Calculated properties

substitutional Mg on the Ta site 0.6 Å below the N-terminated ε-TaN(10-11) surface
functional: r2SCAN+rVV10 on rescaled rev-vdW-DF2 geometries
remark: the same calculation in rev-vdW-DF2 missed its lab check on pure metals
substitution energy of Mg for Ta relative to bulk Mg and bulk Ta: -0.14 eV
E_seg (vs. equivalent site 3.7 Å deep, negative when this site is preferred): -1.45 eV

Ge_Si defect 5.4 Å beneath the Sc-terminated (010) surface of ScSi, axes c < a < b
functional: RPBE on rescaled rev-vdW-DF2 geometries
remark: the same calculation in rev-vdW-DF2 missed its lab check on pure metals; run without spin, though it may be magnetic
substitution energy of Ge for Si relative to bulk Ge and bulk Si: 0.09 eV

Ga substituting for one Ni atom 5.2 Å beneath the (100) surface of ferromagnetic Ni
functional: rev-vdW-DF2
remark: this method missed its lab check on pure metals
substitution energy of Ga for Ni (Ga referenced to gas-phase GaH3 minus 3/2 H2, Ni to ferromagnetic bulk Ni): -2.53 eV

Sn in place of one Ti atom 1.3 Å below the Si-terminated C49-TiSi2(021) surface, axes a < c < b, Sn relaxes off the site
functional: rev-vdW-DF2
remark: this method missed its lab check on pure metals; the real surface would probably be partly covered by its own adatoms
energy change on replacing one titanium atom with tin (source: solid α-tin, sink: solid titanium): 2.24 eV

hydrogen replacing one ruthenium atom in the topmost atomic plane of the aluminum/ruthenium-terminated (110) surface of RuAl, H displaced to one side of the vacant site, energy includes forming the vacancy
functional: BEEF-vdW on rescaled rev-vdW-DF2 geometries
remark: the same calculation in rev-vdW-DF2 missed its lab check on pure metals
energy to substitute H for Ru, with H from ½ H2(g) and Ru returned to Ru(s): 0.15 eV
E_seg (vs. equivalent site 4.2 Å deep, negative when this site is preferred): -1.73 eV

Sc_Ni defect 1.4 Å beneath the Al-terminated (100) surface of NiAl
functional: rev-vdW-DF2
remark: this method missed its lab check on pure metals; the clean slab may be magnetic; metastable, as a structure with a displaced host atom lies lower
energy to replace one nickel atom with scandium, using solid scandium and ferromagnetic solid nickel as reservoirs: 1.29 eV

substitutional Mo at the Ti site 5.1 Å below the Si/Ti-terminated TiSi(210) surface, unit-cell axes b < c < a
functional: rev-vdW-DF2
remark: this method missed its lab check on pure metals
substitution energy of Mo for Ti relative to bulk Mo and bulk Ti: 0.94 eV

Sc_Ta defect 4.2 Å beneath the Si-terminated (10-12) surface of TaSi2
functional: r2SCAN+rVV10 on rescaled rev-vdW-DF2 geometries
remark: the same calculation in rev-vdW-DF2 missed its lab check on pure metals
substitution energy of Sc for Ta relative to bulk Sc and bulk Ta: 0.57 eV

Cu_Si defect 5.1 Å beneath the Si/Ti-terminated (0001) surface of Ti5Si3
functional: r2SCAN+rVV10 on rescaled rev-vdW-DF2 geometries
remark: the same calculation in rev-vdW-DF2 missed its lab check on pure metals; the slab may have a lower magnetic state
substitution energy of Cu for Si relative to bulk Cu and bulk Si: 2.21 eV